Simulation summary

crystal & space group & case & functional & remark & result \\
\hline
OZn & - & N-on-O substitution neighboring interstitial H, net magnetization 1 μB (q = +1), 0 μB (q = 0), metastable geometry for q = 0 & r2SCAN & one charge would lose its carrier to a band; such barriers missed their lab check, and real ones can be far lower & classical activation energy for hole capture at charge 0, from the CC diagram 0.10 eV \\
AlN & - & Si-on-Al substitution neighboring an Al vacancy defect, charge 0, spin 1, about C1 symmetry, nucleus: N with 3 Al at 1.86 to 1.89 Å, 3.51 Å from the atom with the most spin & HSE06 & - & isotropic part of the nitrogen-14 hyperfine tensor 14.9 MHz; ¹⁴N dipolar HFCC A$_{dip}$ (A∥ = A$_{iso}$ + 2A_dip) 18.2 MHz; ¹⁴N nuclear quadrupole coupling constant 5.33 MHz; asymmetry parameter η 0.02; N↑ − N↓ in the atom's Voronoi cell 0.804 electrons; site-projected net spin of s character (PAW sphere) 0.021 electrons \\
Ge vacancy near the HfO$_{2}$/Ge(001) interface & - & in Ge, 7.5 Å from interface 1 (upper Ge(001) face in contact with HfO$_{2}$), site coordinated by 4 Ge & r2SCAN & one site in one model; not converged with the cell's size; the same calculation in HSE06 missed its lab check & ε(-1/-2) − E$_{VBM}$, Ge 0.05 eV \\
2×1-reconstructed (100) face of silicon with each row consisting of identically oriented NH$_{2}$–Si–Si–H dimers & - & band of the N-C stretch of CH2 bonded to C and N (mixed with the C-C stretch of CH3 bonded to C; wag of NH2 bonded to Hf and Si; the lower in wavenumber of 2 such; one mode per cell) at the reacting site after the step N-H* + Hf(NEtMe)4 → N-Hf(NEtMe)3* + HNEtMe, 1.2 nm² surface cell & r2SCAN+rVV10 & the product may have lower forms & harmonic frequency 874 cm^-1 \\
amorphous In-Ga-O with In:Ga = 1:2 & - & In atom (neighbours O at 2.02, 2.07, 2.10, 2.20 and 2.30 Å; nearest metal Ga at 3.01 Å; 2.72 Å from the defect) at an O vacancy (charge +2; the missing O was bonded to 3 In and 1 Ga; nearest metals Ga at 2.3 Å, In at 2.3 Å, In at 2.4 Å, In at 2.7 Å and Ga at 2.9 Å) & HSE06 on r2SCAN geometries & such values missed their lab check, which had only other elements; a learned potential made the glass; the sign means little, as η is near 1 & ¹¹⁵In quadrupolar coupling constant C_Q 368 MHz; electric field gradient asymmetry parameter 0.91 \\
Al$_{2}$O$_{3}$/GaN(0001) & - & Ga atom (bonded to 1 O at 1.85 Å and 2 N at 1.90 to 1.91 Å; 2.3 Å from the defect's centre; 0.6 Å into the GaN from the interface at the Ga face (0001) of GaN) at an N vacancy with added F (charge +2; 1.3 Å into the GaN from the interface at the Ga face (0001) of GaN) in a stack & PBEsol ΔSCF on HSE06 geometries & atoms' shifts narrowly missed their lab check; one small model of the interface; the glass has partly ordered & Ga 2p core-level shift (CLS) referenced to the same atom in the defect-free cell 1.43 eV; Ga 2p ΔBE, initial-state part (with defect minus without, same atom) 1.38 eV; contribution of final-state screening to the gallium 2p XPS shift compared with the same atom without the defect 0.05 eV \\
C & Fd-3m & Zn on C's site, charge -1, spin 1/2, about C3v symmetry, nucleus: C with 4 C at 1.49 to 1.56 Å, 1.49 Å from the atom with the most spin, mean of 3 alike & PBEsol on HSE06 geometries & a mean over unlike nuclei or directions & isotropic HFCC for ¹³C -10.4 MHz; b(¹³C) (where A∥ = a + 2b) 1.57 MHz; N↑ − N↓ in the atom's Voronoi cell 0.008 electrons \\
wurtzite AlN alloyed with Ca and Ti at 8.33% and 8.33% of the cation sites, respectively & - & (0001)-oriented film at +1% epitaxial strain, biaxial, one Al$_{40}$Ca$_{4}$Ti$_{4}$N$_{48}$ special quasirandom structure, uniform switching through the hexagonal layered (h-BN-type) phase & r2SCAN & the same calculation in r2SCAN+rVV10 missed its lab check; real films switch at far lower fields & intrinsic E$_{c}$ from the steepest slope of the path (forward) 28.8 MV/cm; backward-switching intrinsic E$_{c}$, from the steepest gradient of the energy–polarization path 27.7 MV/cm \\
tetragonal (P42/nmc) ZrO2 with Y on 6.25% of the cation sites and Mo on 3.12% of the cation sites & - & stress-free, one quasi-random Zr29Y2MoO64 cell & LDA & not checked against measurements & smallest of the three pseudocubic lattice parameters 5.052 Å; intermediate pseudocubic lattice parameter 5.052 Å; long-axis lattice parameter of the pseudocubic cell 5.108 Å \\
amorphous HfO$_{2}$ with 6.7 OH groups/nm² & - & C atom (in C6H17HfN2O; bonded to 3 H and N; one of 2 alike) of the adsorbed product of the step O-Hf(NEtMe)3* + H2O → O-Hf(NEtMe)2(OH)* + HNEtMe (earlier: Hf(NEtMe)4 binds at O-H and loses NEtMe as HNEtMe), adsorbate coverage of 0.84 per nm² & r2SCAN+rVV10 & one small patch, and a learned potential made the glass; the product may have lower forms & d$_{min}$(C–H) 1.09 Å; distance from C to its farthest bonded H neighbor 1.10 Å; C–N bond length 1.45 Å; height h above the top non-H atom of the adsorbate-free slab 1.9 Å \\
H-covered Ge(001)-2×1, strained by −1.5% in its plane & - & reaction H* + H* → H2(g) (recombinative desorption) at neighbouring atoms of two dimers in one row (Ge-H and Ge-H), 2.48 nm² cell & rev-vdW-DF2//r2SCAN+rVV10 & not checked against measurements & reaction energy with products at infinite separation 1.17 eV; ΔE(ads. products), pre-desorption reaction energy 1.31 eV; energy of desorption of the gaseous product -0.14 eV \\
hydroxylated bixbyite In2O3(111), with 3.4 bridging OH per nm² & - & reaction O-H* + InCl3 → O-InCl2* + HCl (first ligand exchange), 1.78 nm² cell & r2SCAN+rVV10 & this method missed its lab check on barriers; a barrierless path may exist; a higher saddle may lie on the way; the saddle may be that of another motion & activation energy with respect to the adsorbed reactant 1.76 eV; energy of the transition state above the separated reactants -1.06 eV; overall kinetic barrier for reaction and desorption (largest cumulative climb between any state and a later one) 2.26 eV \\
monoclinic O$_{2}$Zr & P2$_{1}$/c, No. 14 & C-on-O substitution neighboring a Mg-on-Zr substitution, charge 0, spin 1, on the O site with 3 Zr at a mean 2.09 Å, about C1 symmetry, nucleus: O with 1 C at 1.32 Å, 1 Mg at 2.16 Å and 2 Zr at 2.21 to 2.75 Å, 1.32 Å from the atom with the most spin & HSE06 & - & Fermi contact hyperfine coupling a$_{iso}$ of ¹⁷O -13.5 MHz; A$_{dip}$(¹⁷O) (A∥ = A$_{iso}$ + 2A_dip) 12.4 MHz; ¹⁷O nuclear quadrupole coupling e²Qq/h -5.54 MHz; asymmetry parameter η 0.43; N↑ − N↓ in the atom's Voronoi cell 0.285 electrons; site-projected net spin of s character (PAW sphere) 0.004 electrons \\
Al$_{3}$Ru$_{2}$ & I4/mmm, No. 139 & freestanding (110) thin film (t = 0.22 nm), thickness of 1 atomic plane & RPBE on rescaled r2SCAN geometries & - & largest atomic moment, m$_{max}$ 0.99 Bohr magnetons; lowest signed atom-resolved magnetic moment (positive along the largest moment) -0.99 Bohr magnetons; sum of local magnetic moments per 5-atom cell 0.00 Bohr magnetons \\
corundum (Al$_{2}$O$_{3}$) & - & Bi-on-Al substitution, spin-polarized, total moment 1 μB at charge state -1 and 0 μB at charge state -2 & DD-r2SCAN & such barriers missed their lab check, and real ones can be far lower & ΔE$_{b}$ for electron capture, q = -1 (classical, from potential energy curves along the configuration coordinate) 0.01 eV; non-radiative electron-capture barrier by Marcus theory, starting from charge state -1 0.00 eV \\
metathesis reaction SiF$_{4}$ + SiCl(CH$_{3}$)$_{3}$ → SiClF$_{3}$ + SiF(CH$_{3}$)$_{3}$ in the gas phase & - & - & ωB97M-V//ωB97X-D3(BJ) & - & Eckart tunnelling factor κ at 100 °C for the highest TS 1; Eckart tunnelling factor κ at 200 °C for the highest TS 1; Eckart tunnelling factor κ at 300 °C for the highest TS 1; Eckart tunnelling factor κ at 400 °C for the highest TS 1 \\